## non-crystalline Al₂O₃ layer over a non-crystalline InGaZn₄O₇ underlayer, added Sn atom (bonded to 4 O at 2.09 to 2.44 Å; 6.7 Å into the amorphous InGaZn4O7 from the interface) at Sn on Zn's site with added H (charge +1; 6.2 Å into the amorphous InGaZn4O7 from the interface) in a stack
HSE06 hybrid DFT results
remark: one small model of the interface; includes a wider rearrangement of the stack
IAO partial charge on Sn in the ground state: 0.84 e